Computed values

According to AM05, the (001) surface of GeO2 (C2/m) (6.0 Å film) (remark: doubtful: it includes the strain energy of another functional's geometry) has a surface energy σ of 0.50 J/m2.
At the vdW-DF3-opt2 level, a (010) film of Mg2BN2Br (roughly 10 Å in thickness, outermost B sites occupied by Ga) shows a CBM depth below vacuum of 3.41 eV.
According to TM, Li replacing Pd (LiPd) in Ti6PdAu (Pm-3) (1 of 4 replaced) (remark: doubtful: it includes the strain energy of another functional's geometry) has a substitution energy of 2.66 eV.
According to HSEsol, a (010)-oriented surface of Ca2ZrO4 (Pbam) (thickness t = 9.8 Å) has an IP of 5.98 eV.
According to r2SCAN meta-GGA, the neutral Zn self-interstitial (Zn_i) in Cd4Zn3S4Se3 (R3m) (cell size N_atoms = 42) has a largest atomic shift in the host crystal of 0.423 Å.
According to HSE06 hybrid DFT, CdAlAsSe (R3m) has a theoretical lowest direct bandgap of 1.951 eV.
At the HSE06 hybrid DFT level, Ti3Fe5RuSi3 (Imm2) shows a ΔEf of -0.45 eV/atom.
At the GGA-PBEsol level, Mg3Y3PtPd2 (P-62m) shows a single-crystal elastic constant C33 of 100.1 GPa, a single-crystal elastic constant C44 of 30.71 GPa, an isotropic Poisson ratio (VRH) of 0.366, a longitudinal wave speed cL in a polycrystal of 4.160 km/s, a vt (polycrystal) of 1.910 km/s and a Debye temperature from elastic wave velocities of 232.3 K.
According to HSE06 hybrid DFT, Bi6Sb4SeS (C2/m) has a ΔEf of 0.02 eV/atom.
At the rev-vdW-DF2 level, a (0001) film of HfTa2Nb2 (roughly 10 angstroms thick, using the ordered phase's crystallographic axes, outermost tantalum atoms replaced by vanadium) shows a N(E) within ~0.2 eV of EF of 1.337 states/eV per atom, a near-EF spin polarization of -16.63 % and a largest atomic spin magnetic moment of 1.407 μ_B.
At the r2SCAN meta-GGA level, a (100)-oriented surface of Mg4NiO5 (C2/m) (thickness t = 12.8 Å) shows a surface energy σ of 3.43 J/m2.
At the r2SCAN meta-GGA level, a neutral F interstitial in Ba4P2S (I41/amd) (28-atom cell) shows a largest atomic shift in the host crystal of 0.356 Å.